TaZrSi [P4/nmm], V_Ta^0 defect, 24-atom cell, from the pure elements / DFT (PBEsol) / formation energy: 2.30 eV
ordered In0.25Ga0.75Se0.5S0.5 [P-3m1], V_In^0 defect, 48-atom cell, from the pure elements / rev-vdW-DF2 (remark: doubtful: it includes the strain energy of another functional's geometry) / formation energy: 2.49 eV
TaWC [P-3m1], neutral Ta vacancy (site 1 of 2), 48-atom cell, from the pure elements / HSE06 hybrid DFT (remark: doubtful: it includes the strain energy of another functional's geometry) / formation energy: 5.14 eV
SnGe2Te3 [P3m1], O_i^0 defect, 24-atom cell, from the pure elements / rVV10 / formation energy: -0.63 eV
Co2Sc2Si [C2/m], V_Sc^0 defect, 35-atom cell, from the pure elements / r2SCAN meta-GGA / formation energy: 3.08 eV
PtHf2S3Se3, V_S^0 defect (site 2 of 3) in a sheet, 27-atom cell, from the pure elements / r2SCAN+SOC (remark: doubtful: it includes the strain energy of another functional's geometry) / formation energy: 1.99 eV
ordered Zr0.5Ti0.5O2 [I4_1md], V_O^0 defect (next to 2 Ti and 1 Zr), 36-atom cell, from the pure elements / vdW-DF-C09 (remark: doubtful: it includes the strain energy of another functional's geometry) / formation energy: 6.33 eV
SnInLa14 [P4/mmm], V_La^0 defect (site 4 of 5), 32-atom cell, from the pure elements / DFT (PBEsol) / formation energy: 1.59 eV